DFT results

crystal	symmetry	case	method	remark	result
In₆Se₅S	P3m1	Cl_S, 1/4 substitution	rVV10	-	computed gap between filled and empty levels 0.000 eV
Ti3InN	Pm-3m	As substituting for Ti, 1 in 24	r²SCAN+D3(BJ)-ATM	-	computed gap between filled and empty levels 0.000 eV
15R-ZnS	R3m	Sb_Zn (site 2 of 5), 20% Sb doping	r2SCAN	-	computed gap between filled and empty levels 0.000 eV
Al6Ge5	R-3c, no. 167	Bi at the Al position, dopant: Bi, 8.33%	N12-SX	-	computed gap between filled and empty levels 0.065 eV
W₂SSe₃	P3m1	Sb_W (site 4 of 4), 1/12 substitution	HSE06	-	computed gap between filled and empty levels 0.000 eV
BaWO₄	C2/c	Zn_W, 1/4 substitution	N12-SX	-	computed gap between filled and empty levels 2.777 eV; net spin moment of the cell 4 μB; largest spin moment on one atom 0.760 μB
GaAl₆P₂As₅	R3m	neutral V_As (site 3 of 5), supercell size: 42 atoms	r²SCANh	-	computed gap between filled and empty levels 0.000 eV
SiSb₄Te₇	P3̄m1	-	SCAN	-	computed gap between filled and empty levels 0.094 eV
chalcopyrite ZnGeAs₂	-	-	vdW-DF3-opt2	-	computed gap between filled and empty levels 0.085 eV
Pb₈S₅Se₃	Pm	Cl_S (site 2 of 5), 1/10 substitution	LDA	-	computed gap between filled and empty levels 0.000 eV
SnPtS2Te2	Pm	neutral Te interstitial, 24-atom cell	r²SCAN+D3(BJ)	-	computed gap between filled and empty levels 0.000 eV
Pb₄SSe₃	Pmm2	In_Pb (site 3 of 3), 25% In doping	rVV10	-	computed gap between filled and empty levels 0.000 eV
SrAgP	P6₃/mmc	-	vdW-DF-cx	-	computed gap between filled and empty levels 0.133 eV
Sn₂GeSi₉	Pmm2	-	LDA	-	computed gap between filled and empty levels 0.000 eV
SnSi₂	P2/m	N_Si (site 2 of 4), 1/16 substitution	HSE06	doubtful: the moment doesn't fit the electron count, so bands are partly filled on this k-mesh	computed gap between filled and empty levels 0.000 eV; net spin moment of the cell 0.500 μB; largest spin moment on one atom 0.207 μB
In₂Al₄AsSb₅	P1	neutral V_Al (site 4 of 4), supercell size: 24 atoms	PBEsol+D3(BJ)	-	computed gap between filled and empty levels 0.000 eV
InGa₂N₂As	P3m1	Pb_In (site 2 of 2), 1/8 substitution	optB88-vdW	-	computed gap between filled and empty levels 0.000 eV
Ga6N2P3As	P3m1	neutral N vacancy (site 1 of 2), 36-atom cell	TM	-	computed gap between filled and empty levels 0.000 eV
In₃Ga₅TeSe₇	P3m1	-	r²SCANh	-	computed gap between filled and empty levels 0.610 eV
In₄GaAl₃N₈	Pm	neutral V_In (site 3 of 4), supercell size: 32 atoms	r2SCAN	-	computed gap between filled and empty levels 0.000 eV
In₇P₆As	Imm2	S_P (site 3 of 3), 1/12 substitution	AM05	-	computed gap between filled and empty levels 0.000 eV
CuF₃	P6₃22	neutral V_F, supercell size: 24 atoms	r²SCAN+D3(BJ)-ATM	-	computed gap between filled and empty levels 0.000 eV
Cd₂Zn₆S₅Te₃	P3m1	Al_Zn (site 5 of 6), 1/18 substitution	LDA	-	computed gap between filled and empty levels 0.000 eV
LaCN₂F	Cmcm	Ti_La, 1/6 substitution	r2SCAN	-	computed gap between filled and empty levels 1.041 eV
Sn₅Ge₆Si₅	P1	-	PBEsol	-	computed gap between filled and empty levels 0.000 eV
orthorhombic CuGeO3	Pmma	B substituting for Ge, 1 in 8	N12	not the ground state	computed gap between filled and empty levels 0.000 eV
orthorhombic Sb₂S₃	-	vanadium replacing antimony (3-fold site), 1/16 substitution	PBEsol	-	computed gap between filled and empty levels 0.154 eV
PbSe₂	I4/mcm	Ir_Pb, 1/8 substitution	r²SCAN-L	-	computed gap between filled and empty levels 0.000 eV
Sn₇Ge₆Si₃	Pm	neutral V_Ge (site 4 of 6), supercell size: 32 atoms	HSE06	-	computed gap between filled and empty levels 0.000 eV
MgPb₂S₂Se	I4/mmm	Sb_Se, 1/5 substitution	DD-RSH-CAM	-	computed gap between filled and empty levels 0.000 eV
Na₃Ca₃InP₄	P6₃mc	Sr_Na, 1/12 substitution	HSE06	-	computed gap between filled and empty levels 0.000 eV
RbScGeCl₆	P312	neutral V_Cl, supercell size: 27 atoms	HSE06	-	computed gap between filled and empty levels 1.959 eV; net spin moment of the cell 1 μB; largest spin moment on one atom 0.308 μB